At the WC level, a (001)-oriented Fe₂CoPt surface in Cmcm, #63 (8.1 Å thick film) shows a magnetic moment of 1.98 μB/atom.